GGA-PBE gives Pb<sub>2</sub>HgS<sub>3</sub> in No. 71 a mean atomic volume of 25 Å³ per atom.
PET-OMat-S (machine-learned potential) predicts that Ga3In2N5 in R-3m has a mean atomic volume of 11 Å³ per atom.
GGA-PBEsol predicts that Ba<sub>2</sub>SrTi<sub>3</sub>O<sub>9</sub> in No. 38 (biaxial ε<sub>∥</sub> = -0.8%, (001) plane) has a mean atomic volume of 12 Å³ per atom.
GGA-PBE predicts that Se<sub>2</sub>MoO<sub>9</sub> in No. 65 has a mean atomic volume of 14 Å³ per atom.